When the AgCoTe4 (001) surface (No. 12) (outermost layer Te, subsurface Te and Co) is calculated with r2SCAN+rVV10, the work function is 4.9 eV.
We ran r²SCAN on the K2Hg7 (10-11) surface (No. 164) (outermost layer a half-occupied layer of K, subsurface Hg) and found that its work function is 2.5 eV.
We ran r2SCAN+rVV10 on the InAsS (100) surface (No. 11) (outermost layer S, subsurface In) and found that its work function is 4.5 eV.
When the (101) surface of HfZr4C5 (I4/mmm) (ending in half a plane of Zr over C, Zr, C and Hf) is calculated with r²SCAN, the work function is 3.3 eV.
We ran r²SCAN on the (10-10) surface of MoNiP8 (P-31c) (ending in MoP4 over MoP4) and found that its work function is 5.0 eV.
We ran r²SCAN on the Cu7Ag (011) surface (No. 47) (outermost layer a half-occupied layer of Cu, subsurface Cu, Cu, Cu and Ag) and found that its work function is 4.4 eV.
We ran r²SCAN on the antiperovskite Tb3InN (100) surface (outermost layer TbIn, subsurface Tb2N) and found that its work function is 3.1 eV.
We ran r²SCAN on the (110) surface of Mn2VAl (Fm-3m) (ending in Mn2VAl over Mn2VAl) and found that its work function is 4.5 eV.
When the (10-11) surface of HfZrN2 (R-3m) (ending in Zr over N) is calculated with r²SCAN, the work function is 3.4 eV.
When the Ca2Pd2Sb (110) surface (No. 15) (outermost layer 2 Ca, subsurface Pd) is calculated with r²SCAN, the work function is 2.8 eV.
We ran r²SCAN on the Ta4AlGeC2 (10-11) surface (No. 187) (outermost layer Ta, subsurface C) and found that its work function is 3.9 eV.
We ran r²SCAN on the Sc5Ag4Zn (100) surface (No. 123) (outermost layer Ag4Zn, subsurface 5 Sc) and found that its work function is 4.1 eV.
When the La2Rh5B4 (111) surface (No. 69) (outermost layer Rh, subsurface La) is calculated with r²SCAN, the work function is 3.5 eV.
We ran r²SCAN on the (100) surface of IrSn2 (Fm-3m) (ending in half a plane of Sn over Ir) and found that its work function is 4.3 eV.
When the (011) surface of Y2Rh2In (Immm) (ending in half a plane of In over Rh) is calculated with r²SCAN, the work function is 3.9 eV.
We ran r²SCAN on the LaRh3Si2 (0001) surface (No. 191) (outermost layer LaSi2, subsurface 3 Rh) and found that its work function is 3.5 eV.